First-principles data

According to PBEsol, monoclinic Hf2Ti2VSi3 (space group Pm, no. 6) ((010) plane strained biaxially by +1.5%) has a density of states within about 0.2 eV of the Fermi level of 0.680 states/eV per atom, a spin polarisation near the Fermi level of 1.69 % and a largest spin moment on one atom of 0.588 μB.

At the r2SCAN+rVV10 level, 1T-palladium diselenide shows a density of states within about 0.2 eV of the Fermi level of 0.382 states/eV per atom and a mean Fermi velocity of 5.357 10⁵ m/s.

According to PBEsol, tetragonal Li2BiNbSe6 (space group P4/m, no. 83) has a density of states within about 0.2 eV of the Fermi level of 0.354 states/eV per atom.

According to PBE, sc arsenic has a density of states within about 0.2 eV of the Fermi level of 0.440 states/eV per atom, a mean Fermi velocity of 15.76 10⁵ m/s, a shear modulus (Hill average) of 39.42 GPa, a Young's modulus (Hill average) of 101.6 GPa, an elastic constant C11 of 183.1 GPa and an elastic constant C12 of 28.54 GPa. Experiment gives As (R-3m) a Young's modulus of 39 GPa.

According to PBE, orthorhombic Hf2CoNi2Si4 (space group Imm2, no. 44) (external pressure of 5 GPa) has a density of states within about 0.2 eV of the Fermi level of 0.654 states/eV per atom.

At the r2SCAN level, orthorhombic ZnB4Ge (space group Pmmm, no. 47) (external pressure of 9 GPa) shows a density of states within about 0.2 eV of the Fermi level of 0.174 states/eV per atom.

According to PBE, HfTa2TiSi4 (space group Pmmm) (at 10 GPa) has a density of states within about 0.2 eV of the Fermi level of 0.457 states/eV per atom.

According to r2SCAN, tetragonal CoPtSi2 (space group P4/mmm, no. 123) has a density of states within about 0.2 eV of the Fermi level of 0.539 states/eV per atom and a mean Fermi velocity of 5.570 10⁵ m/s.

At the r2SCAN level, cubic LiPb (space group Fd-3m, no. 227) shows a density of states within about 0.2 eV of the Fermi level of 0.393 states/eV per atom and a mean Fermi velocity of 6.524 10⁵ m/s.

At the LDA level, monoclinic SnCd3Se3Te (space group Pm, no. 6) (at the lattice parameters of SnGe3Se3Te) shows a density of states within about 0.2 eV of the Fermi level of 0.175 states/eV per atom.

According to LDA, a two-dimensional crystal of niobium disulphide has a density of states within about 0.2 eV of the Fermi level of 0.874 states/eV per atom.

According to r2SCAN+D3(BJ), 2H-NbSe2 (space group P63/mmc) (-0.5% biaxial strain in the (0001) plane) has a density of states within about 0.2 eV of the Fermi level of 0.863 states/eV per atom, an energy relative to the unstrained cell of 0.755 meV/atom and a mean in-plane stress, positive in tension of -1.018 GPa.